DFT results

r2SCAN-L gives stannite Cu2ZnGeSe4 [I-42m] a N(E) within ~0.4 eV of E$_F$ of 0.128 states/eV per atom.

DFT (r2SCAN) predicts that CuNi$_2$Ir [P4/mmm] has a N(E) within ~0.4 eV of E$_F$ of 1.169 states/eV per atom and a highest Γ-point phonon frequency of the simulation cell of 273.1 cm^-1.

DFT (PBEsol) gives Mo$_3$Ta$_2$HfC$_6$ [P4/mmm] a N(E) within ~0.4 eV of E$_F$ of 0.440 states/eV per atom, a modulus of rigidity (Hill average) of 205.5 GPa, a Hill-averaged Young's modulus of 510.9 GPa, an elastic stiffness coefficient c$_{11}$ of 586.0 GPa, an elastic stiffness coefficient c$_{12}$ of 285.2 GPa and an elastic stiffness coefficient c$_{13}$ of 128.4 GPa.

DFT (r2SCAN) gives Hf$_4$Sb$_3$AsBi$_4$ [I4mm] a N(E) within ~0.4 eV of E$_F$ of 0.271 states/eV per atom, a highest Γ-point phonon frequency of the simulation cell of 169.6 cm^-1 and an alloy formation enthalpy from the P4/nmm parent compounds HfAsBi and HfSbBi of 20.95 meV per atom.